Simulation summary

Crystal  Space group  Case  Functional  Remark  Result
a-In2O3  -  In atom (bonded to 6 O; 2.89 Å from the defect) at interstitial H (charge -1; as H on metal; nearest metals In at 1.8 Å, In at 1.9 Å, In at 2.8 Å, In at 2.9 Å and In at 3.5 Å)  LAK on r2SCAN geometries  such values missed their lab check, which had only other elements; a learned potential made the glass; usually not the lowest form at this charge  quadrupole coupling C_Q of ¹¹⁵In 173 MHz
4H-silicon carbide  -  fluorine substituting for carbon (F_C), 4H polytype, hexagonal C site, charge state +1, F relaxed off-center, free-carrier scattering neglected, defect concentration 1×10²⁰ cm⁻³  HSE06 (partly with r2SCAN force constants) + T-matrix and Boltzmann transport  the same calculation in r2SCAN missed its lab check on dopants that give free carriers; the defect's scattering is probably a little low; from a small supercell, whose images affect the defect strongly  mean phonon-defect scattering rate from the force-constant change alone (2 THz) 0.99 ns⁻¹; mean phonon-defect scattering rate from the force-constant change alone (3 THz) 7.1 ns⁻¹; mean phonon-defect scattering rate from the force-constant change alone (4 THz) 42 ns⁻¹; mean phonon-defect scattering rate from the force-constant change alone (6 THz) 200 ns⁻¹; mean phonon-defect scattering rate from the force-constant change alone (8 THz) 110 ns⁻¹; mean phonon-defect scattering rate from the force-constant change alone (12 THz) 95 ns⁻¹
IGZO  P2/m  interstitial nitrogen atom (N_i), ordered cation sublattice, most stable configuration taken separately for each charge state  DD-r2SCAN  the supercell may bias an open shell's anisotropy; not checked against measurements  lowest principal value of the elastic dipole (positive if it expands the crystal) (charge 0) 8.9 eV; middle principal value of the elastic dipole (positive if it expands the crystal) (charge 0) 9.0 eV; highest principal value of the elastic dipole (positive if it expands the crystal) (charge 0) 21.3 eV
methylated amorphous SiO2 with 2.8 × 10¹⁴ Si-CH3/cm² and 1.4 × 10¹⁴ OH/cm² (SiOCH model)  -  reaction [C5H8O2]H* + RuO4 → [C5H8O2]ORuO2(OH)* at a full inhibitor layer of pivalic acid (bound by tBuCOOH + OH* → C5H9O2* + H2O; 0.7 per nm²), 1.45 nm² surface unit cell, gas-phase pressure of 10 Pa  transition-state theory on rev-vdW-DF2//r2SCAN+rVV10  not checked against measurements; one patch of a glass that a learned potential made; the slab may have a lower form; with estimated vibrations  log10 of the net rate per site in s⁻¹, ignoring competing reactions (150 °C) -8.9; log10 of the net rate per site in s⁻¹, ignoring competing reactions (250 °C) -7.1; log10 of the net rate per site in s⁻¹, ignoring competing reactions (350 °C) -6.2